Simulation summary

Ba3EuTa2O9 (space group P-3m1) by r2SCAN → DOS at the Fermi level (SOC included) 0.37 per eV per atom
La2InSn5 (space group Pbam) by r2SCAN → real permittivity ε′ at 633 nm -16, imaginary part of the relative permittivity at 633 nm 21
orthorhombic Ir2Ga (space group Cmc21, No. 36) by r2SCAN → computed band gap 0.0 eV
triclinic V4OF11 (space group P-1, No. 2) by HSE06 → computed band gap 2.9 eV